Crystal & Symmetry & Method & Remark & Formation energy per atom [eV per atom] & expt. \\
\hline
CoGa2Al6 & Immm & OFR2 & doubtful: it includes the strain energy of another functional's geometry & -0.19 & - \\
LuYGe$_{2}$O$_{7}$ & C2 & AM05 & - & -2.52 & - \\
NiTi$_{2}$ & I4/mcm & r2SCAN & - & -0.27 & NiTi2 (Fd-3m): formation enthalpy = -83.68 kJ/mol, or -0.2891 eV/atom (298 K) \\
O′3-type Na$_{3}$SbCo$_{2}$O$_{6}$ & - & PBEsol & - & -1.34 & - \\
Ga$_{2}$SeS & R3m & rev-vdW-DF2 & - & -0.64 & - \\
PtRh$_{2}$ & Pnma & r2SCAN+SOC & doubtful: it includes the strain energy of another functional's geometry & -0.02 & - \\
ZrTe$_{3}$ & P2$_{1}$/m & HSE06+D3(BJ) & doubtful: it includes the strain energy of another functional's geometry & -0.85 & - \\
Mo5Pt4 & I4/mmm & PET-OMAD-S (machine-learned potential) & - & -0.23 & - \\
TiNi$_{6}$SiGe$_{3}$ & P-6m2 & MACE-MPA-0 (machine-learned potential) & - & -0.45 & - \\
Cd$_{4}$OSe$_{2}$S & Pc & BEEF-vdW & - & -0.73 & - \\
Sn$_{3}$Ge$_{3}$N$_{8}$ & Imm2 & SevenNet-l3i5+D3(BJ) (machine-learned potential) & - & 0.00 & - \\
Pd$_{2}$Ti$_{2}$ZrHf & I4/mmm & MS-B86bl & doubtful: it includes the strain energy of another functional's geometry & -0.50 & - \\
Au$_{3}$InSbBi & P2$_{1}$/m & r2SCAN & doubtful: it includes the strain energy of another functional's geometry & -0.04 & - \\
Al$_{2}$CaBa$_{2}$P$_{4}$ & C2/m & r2SCAN & - & -1.18 & - \\
ZnAg$_{4}$Mg$_{2}$Ba & R-3m & PBEsol & - & -0.15 & - \\
Sc$_{4}$Te$_{3}$SeCl$_{4}$ & Fmm2 & rev-vdW-DF2 & - & -1.75 & - \\